Calculated properties

r2SCAN+rVV10 gives the (110) Ge1 Ni2 Sb1 Zr2 surface [I4̄2d, tetragonal] (4.2 Å thick) a work function φ of 3.93 eV.